Calculated properties

RPBE//rev-vdW-DF2 run on adsorbed BF + adsorbed H → adsorbed HF + adsorbed B over Rh(100) finished: activation energy E_a (reference: reactants adsorbed separately) = 2.00 eV
rev-vdW-DF2 run on reaction Ir(acac)(CO)2* + O* → Ir(acac)(CO)* + CO2* on Ir(211) precovered with 7.7 O per nm², 1.82 nm² cell, acac: acetylacetonate (remark: this method missed its lab check on clean surfaces' barriers; an adsorbed state may be short-lived; it may split as it lands; the path may rise further; only an estimate, as no saddle converged) finished: activation energy E_a (reference: reactants adsorbed separately) = 0.89 eV